Calculated properties

amorphous HfO2 with 6.7 OH/nm², reaction O-H* + Hf(NEtMe)4 → O-Hf(NEtMe)3* + HNEtMe (Hf(NEtMe)4 = tetrakis(ethylmethylamido)hafnium), lateral cell area 1.19 nm², under 10 Pa of gas
functional: transition-state theory on r2SCAN+rVV10
remark: this method missed its lab check on sticking probabilities; an upper limit; crowded by its periodic images; includes a rearrangement of the surface; one patch of a glass that a learned potential made
log10 of the net rate per site in s⁻¹, ignoring competing reactions (150 °C): 4.1
log10 of the net rate per site in s⁻¹, ignoring competing reactions (250 °C): 4.1
log10 of the net rate per site in s⁻¹, ignoring competing reactions (350 °C): 4.0
log10 of the net rate per site in s⁻¹, ignoring competing reactions (450 °C): 4.0

hydroxylated rutile SnO2(110) surface, terminal OH density 4.7 nm⁻² and bridging OH density 4.7 nm⁻², reaction Ru(tmm)(CO)3 → Ru(tmm)(CO)2* + CO (Ru(tmm)(CO)3 = tricarbonyl(trimethylenemethane)ruthenium) at a full inhibitor layer of (dimethylamino)trimethylsilane (bound by SiMe3(NMe2) + H* → SiC3H9* + C2H7N; 2.3 per nm²), less one molecule per cell,, lateral cell area 1.29 nm², under 10 Pa of gas
functional: transition-state theory on optB88-vdW//r2SCAN+rVV10
remark: not checked against measurements; an unconfirmed saddle; sensitive to the slab's thickness; with estimated vibrations
log10 of the net rate per site in s⁻¹, ignoring competing reactions (150 °C): -9.6
log10 of the net rate per site in s⁻¹, ignoring competing reactions (250 °C): -7.8
log10 of the net rate per site in s⁻¹, ignoring competing reactions (350 °C): -6.5

OH-terminated α-cristobalite SiO2(101) (single silanols, 4.9 OH/nm²), reaction Ru(tmm)(CO)3 → Ru(tmm)(CO)2* + CO (Ru(tmm)(CO)3 = tricarbonyl(trimethylenemethane)ruthenium) at a full inhibitor layer of (dimethylamino)trimethylsilane (bound by SiMe3(NMe2) + H* → SiC3H9* + C2H7N; 2.5 per nm²), less one molecule per cell,, lateral cell area 1.63 nm², under 10 Pa of gas
functional: transition-state theory on rev-vdW-DF2//r2SCAN+rVV10
remark: not checked against measurements; with estimated vibrations
log10 of the net rate per site in s⁻¹, ignoring competing reactions (150 °C): -15.7
log10 of the net rate per site in s⁻¹, ignoring competing reactions (250 °C): -12.7
log10 of the net rate per site in s⁻¹, ignoring competing reactions (350 °C): -10.6

non-crystalline Ta2O5 with 4.7 OH nm⁻², on which O-H* + MoOCl4 → O-MoOCl3* + HCl has taken place, reaction MoOCl3* + H2 → MoHOCl2* + HCl, lateral cell area 1.27 nm², under 10 Pa of gas
functional: transition-state theory on optB88-vdW//r2SCAN+rVV10
remark: not checked against measurements; a lower path may exist; one patch of a glass that a learned potential made; the precursor's own reaction is doubtful; the slab has a lower form
log10 of the net rate per site in s⁻¹, ignoring competing reactions (150 °C): -9.9
log10 of the net rate per site in s⁻¹, ignoring competing reactions (250 °C): -7.5
log10 of the net rate per site in s⁻¹, ignoring competing reactions (350 °C): -5.9
log10 of the net rate per site in s⁻¹, ignoring competing reactions (450 °C): -4.8

wurtzite-type CoO(0001) surface with a bridging OH coverage of 5.7 nm⁻² (model of the native oxide of Co), reaction MoO2Cl2 → MoO2Cl* + Cl* at a full inhibitor layer of 3-hexyne (bound by hexyne + H* → C6H11*; 2.8 per nm²), lateral cell area 1.40 nm², under 10 Pa of gas
functional: transition-state theory on rev-vdW-DF2//r2SCAN+rVV10
remark: not checked against measurements; from a constrained structure, not a true saddle; other bonds change too; the top may be a constrained point on the way into the layer; this method nearly closes the oxide's gap; with estimated vibrations
log10 of the net rate per site in s⁻¹, ignoring competing reactions (250 °C): -10.6
log10 of the net rate per site in s⁻¹, ignoring competing reactions (400 °C): -8.4
log10 of the net rate per site in s⁻¹, ignoring competing reactions (550 °C): -7.8

bare W(110), reaction ZrCl4 → ZrCl3* + Cl* at a full inhibitor layer of butanethiol (bound by BuSH → C4H9S* + ½ H2; 6.1 per nm²), 1.48 nm² cell, gas at 10 Pa
functional: transition-state theory on rev-vdW-DF2//r2SCAN+rVV10
remark: not checked against measurements; from a constrained structure, not a true saddle; the final products' energy is unknown; the top may be a constrained point on the way into the layer; with estimated vibrations
log10 of the net rate per site in s⁻¹, ignoring competing reactions (150 °C): -45.6
log10 of the net rate per site in s⁻¹, ignoring competing reactions (250 °C): -36.9
log10 of the net rate per site in s⁻¹, ignoring competing reactions (350 °C): -31.0

amorphous Si3N4 surface with 4.3 NH2 nm⁻² and 4.3 NH nm⁻², reaction Mo(CO)6 → MoC6O6(NH2)* (in which the surface's Si-N bond parts, with what it took from the surface in brackets) at a full inhibitor layer of octylphosphonic acid (bound by OctPO3H2 + NH2* → PC8H18O3* + NH3; 4.3 per nm²), lateral cell area 1.16 nm², under 10 Pa of gas
functional: transition-state theory on r2SCAN+rVV10
remark: not checked against measurements; from a constrained structure, not a true saddle; its edge-sharing tetrahedra may be unusually reactive; one patch of a glass that a learned potential made; other bonds change too; the final products' energy is unknown; the slab has a lower form; with estimated vibrations
log10 of the net rate per site in s⁻¹, ignoring competing reactions (150 °C): -90.7
log10 of the net rate per site in s⁻¹, ignoring competing reactions (250 °C): -73.4
log10 of the net rate per site in s⁻¹, ignoring competing reactions (350 °C): -61.7

clean Cu(111), reaction [C4H7O2]* + HfCl4 → Cl* + [C4H7O2]HfCl3* at a full inhibitor layer of butanoic acid (bound by nPrCOOH → C4H7O2* + ½ H2; 6.1 per nm²), less one molecule per cell,, lateral cell area 1.48 nm², under 10 Pa of gas
functional: transition-state theory on optB88-vdW//r2SCAN+rVV10
remark: not checked against measurements; from a constrained structure, not a true saddle; the top may be a constrained point on the way into the layer; with estimated vibrations
log10 of the net rate per site in s⁻¹, ignoring competing reactions (150 °C): -8.7
log10 of the net rate per site in s⁻¹, ignoring competing reactions (250 °C): -7.2
log10 of the net rate per site in s⁻¹, ignoring competing reactions (350 °C): -6.1

clean TiN(100) surface, reaction Mo(CO)6 → Mo(CO)5* + CO* at a full inhibitor layer of pyrrole (bound by pyrrole → C4H4N* + ½ H2; 3.9 per nm²), lateral cell area 1.78 nm², under 10 Pa of gas
functional: transition-state theory on rev-vdW-DF2//r2SCAN+rVV10
remark: not checked against measurements; from a constrained structure, not a true saddle; the inhibitors move aside, over an unknown barrier; the product can fall back, so it assumes a further step that takes 1 s; with estimated vibrations
log10 of the net rate per site in s⁻¹, ignoring competing reactions (150 °C): -25.3
log10 of the net rate per site in s⁻¹, ignoring competing reactions (250 °C): -22.1
log10 of the net rate per site in s⁻¹, ignoring competing reactions (350 °C): -21.1

hydroxylated monoclinic ZrO2(-111), with 4.5 bridging OH per nm², carrying the product of Ru(dmbd)(CO)3 → Ru(dmbd)(CO)2* + CO, reaction Ru(dmbd)(CO)2* + H2 → RuH(CO)2(dmbd·H)*, 1.33 nm² cell, gas at 10 Pa
functional: transition-state theory on ωB97M-V//r2SCAN+rVV10
remark: not checked against measurements; an unconfirmed saddle; the product can fall back, so it assumes a further step that takes 1 s; with estimated vibrations
log10 of the net rate per site in s⁻¹, ignoring competing reactions (150 °C): -15.4
log10 of the net rate per site in s⁻¹, ignoring competing reactions (250 °C): -14.4
log10 of the net rate per site in s⁻¹, ignoring competing reactions (350 °C): -13.8
log10 of the net rate per site in s⁻¹, ignoring competing reactions (450 °C): -13.3

amorphous Al2O3 with 7.2 OH per nm², reaction GaCl3 → GaCl2* + Cl* at a full inhibitor layer of aniline (bound by aniline + OH* → C6H6N* + H2O; 4.5 per nm²), less one molecule per cell,, 1.11 nm² cell, gas at 10 Pa
functional: transition-state theory on rev-vdW-DF2//r2SCAN+rVV10
remark: not checked against measurements; from a constrained structure, not a true saddle; one patch of a glass that a learned potential made; the product can fall back, so it assumes a further step that takes 1 s; the slab has a lower form; the top may be a constrained point on the way into the layer; with estimated vibrations
log10 of the net rate per site in s⁻¹, ignoring competing reactions (150 °C): 0.1
log10 of the net rate per site in s⁻¹, ignoring competing reactions (250 °C): -2.6
log10 of the net rate per site in s⁻¹, ignoring competing reactions (350 °C): -4.3

wurtzite-phase ZnO(0001) hydroxylated to a coverage of 5.6 bridge-bonded OH per nm², reaction Ru(EtCp)2 → Ru(EtCp)* + EtCp* (Ru(EtCp)2 = bis(ethylcyclopentadienyl)ruthenium) at a full inhibitor layer of (dimethylamino)trimethylsilane (bound by SiMe3(NMe2) + H* → SiC3H9* + C2H7N; 2.8 per nm²), lateral cell area 1.44 nm², under 10 Pa of gas
functional: transition-state theory on optB88-vdW//r2SCAN+rVV10
remark: not checked against measurements; from a constrained structure, not a true saddle; other bonds change too; the final products' energy is unknown; the polar slab has an unscreened field; with estimated vibrations
log10 of the net rate per site in s⁻¹, ignoring competing reactions (150 °C): -63.0
log10 of the net rate per site in s⁻¹, ignoring competing reactions (250 °C): -51.1
log10 of the net rate per site in s⁻¹, ignoring competing reactions (350 °C): -43.0

clean Ru(0001), reaction [C9H15N2]* + Ru(EtCp)2 → EtCp* + [C9H15N2]Ru(EtCp)* (Ru(EtCp)2 = bis(ethylcyclopentadienyl)ruthenium) at a full inhibitor layer of 1,3-diisopropylimidazol-2-ylidene (bound by IiPr → C9H15N2* + ½ H2; 1.9 per nm²), lateral cell area 1.57 nm², under 10 Pa of gas
functional: transition-state theory on rev-vdW-DF2//r2SCAN+rVV10
remark: not checked against measurements; from a constrained structure, not a true saddle; the final products' energy is unknown; with estimated vibrations
log10 of the net rate per site in s⁻¹, ignoring competing reactions (150 °C): -67.4
log10 of the net rate per site in s⁻¹, ignoring competing reactions (250 °C): -54.8
log10 of the net rate per site in s⁻¹, ignoring competing reactions (350 °C): -46.3

amorphous MoO3 with 4.1 OH/nm² (model of the native oxide on Mo), reaction C4H9S* + H2O → BuSH + OH* at a full inhibitor layer of butanethiol (bound by BuSH + OH* → C4H9S* + H2O; 4.1 per nm²), lateral cell area 1.46 nm², under 10 Pa of gas
functional: transition-state theory on HSE06-D3(BJ)//r2SCAN+rVV10
remark: r2SCAN+rVV10 missed its lab check on layers' densities and losses; an upper limit; from a constrained structure, not a true saddle; one patch of a glass that a learned potential made; the loss may only thin the layer; with estimated vibrations
log10 of the net rate per site in s⁻¹, ignoring competing reactions (150 °C): -14.4
log10 of the net rate per site in s⁻¹, ignoring competing reactions (250 °C): -11.0
log10 of the net rate per site in s⁻¹, ignoring competing reactions (350 °C): -8.7
log10 of the net rate per site in s⁻¹, ignoring competing reactions (450 °C): -7.0

clean Co(0001), reaction CoCp2 → Co(C5H5)* + C5H5* (CoCp2 = bis(cyclopentadienyl)cobalt) at a full inhibitor layer of butanethiol (bound by BuSH → C4H9S* + ½ H2; 6.1 per nm²), less one molecule per cell,, lateral cell area 1.47 nm², under 10 Pa of gas
functional: transition-state theory on rev-vdW-DF2//r2SCAN+rVV10
remark: not checked against measurements; a surface atom is drawn up, over an unknown barrier; from a constrained structure, not a true saddle; its electronic state is in doubt; the final products' energy is unknown; the inhibitors move aside, over an unknown barrier; with estimated vibrations
log10 of the net rate per site in s⁻¹, ignoring competing reactions (150 °C): -51.0
log10 of the net rate per site in s⁻¹, ignoring competing reactions (250 °C): -41.5
log10 of the net rate per site in s⁻¹, ignoring competing reactions (350 °C): -35.0

clean CoSi2(111) surface with Si-Co-Si trilayer termination, reaction [C6H5N]H* + HfCl4 → [C6H5N]HfCl3* + HCl at a full inhibitor layer of aniline (bound by aniline → C6H6N* + H*; 3.6 per nm²), lateral cell area 1.10 nm², under 10 Pa of gas
functional: transition-state theory on optB88-vdW//r2SCAN+rVV10
remark: not checked against measurements; from a constrained structure, not a true saddle; other bonds change too; the true top may be higher; with estimated vibrations
log10 of the net rate per site in s⁻¹, ignoring competing reactions (150 °C): -10.8
log10 of the net rate per site in s⁻¹, ignoring competing reactions (250 °C): -8.7
log10 of the net rate per site in s⁻¹, ignoring competing reactions (350 °C): -7.3

Si0.5Ge0.5(100)-(2×1):H (1 H per dimer atom), reaction Ge-H* + MoO2Cl2 → Ge-Cl* + MoHO2Cl, lateral cell area 1.22 nm², under 10 Pa of gas
functional: transition-state theory on rev-vdW-DF2//r2SCAN+rVV10
remark: this method missed its lab check on sticking probabilities; one random arrangement of the alloy
log10 of the net rate per site in s⁻¹, ignoring competing reactions (150 °C): -5.8
log10 of the net rate per site in s⁻¹, ignoring competing reactions (250 °C): -4.8
log10 of the net rate per site in s⁻¹, ignoring competing reactions (350 °C): -4.1
log10 of the net rate per site in s⁻¹, ignoring competing reactions (450 °C): -3.5

bare TaN(100) (cubic, distorted), reaction Mo(C6H6)2 → Mo(C6H6)* + C6H6*, lateral cell area 1.54 nm², under 10 Pa of gas
functional: transition-state theory on optB88-vdW//r2SCAN+rVV10
remark: r2SCAN+rVV10 missed its lab check on sticking probabilities; a lower, reacted state exists; a structure isn't fully relaxed; crowded by its periodic images; from a constrained structure, not a true saddle; its electronic state is in doubt; the ideal slab's distortion is peculiar to this cell; with estimated vibrations
log10 of the net rate per site in s⁻¹, ignoring competing reactions (150 °C): 4.2
log10 of the net rate per site in s⁻¹, ignoring competing reactions (250 °C): 4.2
log10 of the net rate per site in s⁻¹, ignoring competing reactions (350 °C): 4.1
log10 of the net rate per site in s⁻¹, ignoring competing reactions (450 °C): 4.1

bare C54-TiSi2(001) slab, reaction Ru(PhEt)(Et-chd) → C16H21Ru* + H* (by C-H scission, with further changes of bonds; Ru(PhEt)(Et-chd) = (1-ethyl-1,4-cyclohexadiene)(ethylbenzene)ruthenium), lateral cell area 1.57 nm², under 10 Pa of gas
functional: transition-state theory on rev-vdW-DF2//r2SCAN+rVV10
remark: this method missed its lab check on sticking probabilities; a lower path may exist; assumes that the H is carried off; crowded by its periodic images; other bonds change too; the adsorbed molecule has a nearly broken bond; the slab has a lower form
log10 of the net rate per site in s⁻¹, ignoring competing reactions (150 °C): 4.2
log10 of the net rate per site in s⁻¹, ignoring competing reactions (250 °C): 4.1
log10 of the net rate per site in s⁻¹, ignoring competing reactions (350 °C): 4.1
log10 of the net rate per site in s⁻¹, ignoring competing reactions (450 °C): 4.0

clean Mo(110), reaction [C5H13O2Si]* + Mo(CO)6 → [C5H13O2Si]Mo(CO)5* + CO at a full inhibitor layer of trimethoxy(propyl)silane (bound by Si(nPr)(OMe)3 → SiC5H13O2* + CH2O* + ½ H2; 2.0 per nm²), lateral cell area 1.54 nm², under 10 Pa of gas
functional: transition-state theory on rev-vdW-DF2//r2SCAN+rVV10
remark: not checked against measurements; from a constrained structure, not a true saddle; the top may be a constrained point on the way into the layer; with estimated vibrations
log10 of the net rate per site in s⁻¹, ignoring competing reactions (150 °C): -8.5
log10 of the net rate per site in s⁻¹, ignoring competing reactions (250 °C): -7.7
log10 of the net rate per site in s⁻¹, ignoring competing reactions (350 °C): -6.9

H-terminated 4H-SiC(0001) (one H per surface Si atom), reaction Si-H* + Ru(dmbd)(CO)3 → Si-Ru(CO)3(dmbd·H)* (Ru(dmbd)(CO)3 = tricarbonyl(2,3-dimethylbutadiene)ruthenium), lateral cell area 0.98 nm², under 10 Pa of gas
functional: transition-state theory on r2SCAN+rVV10
remark: this method missed its lab check on sticking probabilities; on the hexagonally stacked one of this polytype's two terraces; the product can fall back, so it assumes a further step that takes 1 s; with estimated vibrations
log10 of the net rate per site in s⁻¹, ignoring competing reactions (150 °C): -28.4
log10 of the net rate per site in s⁻¹, ignoring competing reactions (250 °C): -25.5
log10 of the net rate per site in s⁻¹, ignoring competing reactions (350 °C): -23.5
log10 of the net rate per site in s⁻¹, ignoring competing reactions (450 °C): -22.0

a-WO3 with 4.1 OH/nm² (W native oxide model), reaction O-[C6H11]* + HfCl4 → O-HfCl3* + [C6H11]Cl at a full inhibitor layer of 3-hexyne (bound by hexyne + H* → C6H11*; 2.7 per nm²), less one molecule per cell,, lateral cell area 1.46 nm², under 10 Pa of gas
functional: transition-state theory on r2SCAN+rVV10
remark: not checked against measurements; from a constrained structure, not a true saddle; its electronic state is in doubt; one patch of a glass that a learned potential made; other bonds change too; with estimated vibrations
log10 of the net rate per site in s⁻¹, ignoring competing reactions (150 °C): -19.2
log10 of the net rate per site in s⁻¹, ignoring competing reactions (250 °C): -15.4
log10 of the net rate per site in s⁻¹, ignoring competing reactions (350 °C): -12.8